Computed values

Compound; Space group; System; Theory; Result
ZrSnTe4; P2/m; -; PBE+D3(BJ); DOS near EF (about ±0.4 eV) 0.538 states/eV per atom
ScCu₂AlO₄; C2/m; (010) surface, 4.5 Å film; DFT-PBEsol; calculated energy band gap 1.8 eV
ZrSiTe; P4/nmm; (100) surface, 7.4 Å film; DFT-PBEsol; work function φ 4.5 eV
InGaAl₂O₆; Cm; neutral V_{Al} (site 2 of 2), 30-atom cell, from the pure elements; DFT (LDA); E_form 11.9 eV
Zr₂Nb₃C₂N₃; Cm; -; DFT-PBEsol; mean interatomic distance between carbon and its 6 nearest neighbouring atoms 2.239 Å
PdSe; P6₃/mmc; (112̄0) surface, 7.6 Å film; DFT-PBEsol; DOS near EF (about ±0.2 eV) 0.573 states/eV per atom
Ga₄Sb₃As; P4̄3m; -; DFT-PBEsol; "crystallographic density Dx 5.517 g/cm³; nearest-neighbor distance averaged over all atoms 2.554 Å; unit-cell parameter a 6.004 Å; mean interatomic distance between antimony and its 4 nearest neighbouring atoms 2.632 Å; mean interatomic distance between arsenic and its 4 nearest neighbouring atoms 2.507 Å"
InGaS₃; R32; (101̄0) surface, 7.4 Å film; PET-MAD-S 1.6 (machine-learned potential); E_surf 0.0 J/m²